Computed values

Ti12Zn3Sb in Pmmm was studied in r²SCAN, where its volume equals 16.5 Å³ per atom.
Sc6Ag5Bi in Immm was studied in r²SCAN, where its interband ε2 (0.5 eV) equals 61, its interband ε2 (0.75 eV) equals 25, its interband ε2 (1 eV) equals 17, its interband ε2 (1.25 eV) equals 17, its interband ε2 (1.5 eV) equals 15 and its interband ε2 (2 eV) equals 11.